First-principles data

r2SCAN gives Co2HfSc (space group No. 123) a Sc 3d PDOS at EF (states/eV/Sc atom) of 0.26, a Hf 5d PDOS at EF (states/eV/Hf atom) of 0.43 and a Co 3d PDOS at EF (states/eV/Co atom) of 0.16.
r2SCAN gives Cu5Hf2Zn5 (space group No. 47) a Hf 5d PDOS at EF (states/eV/Hf atom) of 0.81, a Cu 3d PDOS at EF (states/eV/Cu atom) of 0.078 and a Zn 3d PDOS at EF (states/eV/Zn atom) of 0.008.
r2SCAN gives CuSi4Zr2 (space group No. 63) a Zr 4d PDOS at EF (states/eV/Zr atom) of 0.49, a Cu 3d PDOS at EF (states/eV/Cu atom) of 0.10 and a Si 3p PDOS at EF (states/eV/Si atom) of 0.16.
r2SCAN gives CuRuScZn (space group No. 47) a Sc 3d PDOS at EF (states/eV/Sc atom) of 0.20, a Ru 4d PDOS at EF (states/eV/Ru atom) of 0.21, a Cu 3d PDOS at EF (states/eV/Cu atom) of 0.026 and a Zn 3d PDOS at EF (states/eV/Zn atom) of 0.006.
r2SCAN predicts that CuPd6Zn3 (space group No. 11) has a Pd 4d PDOS at EF (states/eV/Pd atom) of 0.15, a Cu 3d PDOS at EF (states/eV/Cu atom) of 0.13 and a Zn 3d PDOS at EF (states/eV/Zn atom) of 0.005.
r2SCAN gives AcCH (space group No. 12) an Ac 6d PDOS at EF (states/eV/Ac atom) of 0.54, an Ac 5f PDOS at EF (states/eV/Ac atom) of 0.10, a C 2p PDOS at EF (states/eV/C atom) of 0.23 and a H 1s PDOS at EF (states/eV/H atom) of 0.007.
r2SCAN gives Ir2Sr3Zn3 (space group No. 63) a Sr 4d PDOS at EF (states/eV/Sr atom) of 0.31, an Ir 5d PDOS at EF (states/eV/Ir atom) of 0.31 and a Zn 3d PDOS at EF (states/eV/Zn atom) of 0.007.
r2SCAN+rVV10 predicts that Cl5ITl (space group No. 15) has a Tl 6s PDOS at EF (states/eV/Tl atom) of 0.24, a Tl 6p PDOS at EF (states/eV/Tl atom) of 0.026, an I 5p PDOS at EF (states/eV/I atom) of 0.041 and a Cl 3p PDOS at EF (states/eV/Cl atom) of 0.065.